Task: estimate the LDA result for Pt₂GeSi (Pmn2₁).
Answer: formation energy -0.6 eV/atom

Task: estimate the SevenNet-l3i5+D3(BJ) (machine-learned potential) result for ZrGe₂SiO₈ (Immm).
Answer: formation energy -2.2 eV/atom

Task: estimate the PBE result for PdNi₃Ge₂Si₂ (Pm).
Answer: formation energy -0.4 eV/atom

Task: estimate the rVV10 result for TaVCN (Pmm2).
Answer: formation energy -0.6 eV/atom

Q: What does PET-OMat-S (machine-learned potential) give for LaFeZn₂ intermetallic (P4/mmm) (remark: not the ground state)?
A: The formation energy is 0.0 eV/atom.

Task: estimate the PET-OMat-S (machine-learned potential) result for FeSe (P63/mmc) (remark: doubtful: it includes the strain energy of another functional's geometry).
Answer: formation energy 0.0 eV/atom
Experimentally, it has a formation enthalpy of -75 kJ/mol (NiAs type, 298 K).

Task: estimate the PBEsol result for CsH₂PO₃Te (Cm).
Answer: formation energy -1.4 eV/atom

Q: What does MS2 give for InGaPAs (Cm) (remark: doubtful: it includes the strain energy of another functional's geometry)?
A: The formation energy is -0.3 eV/atom.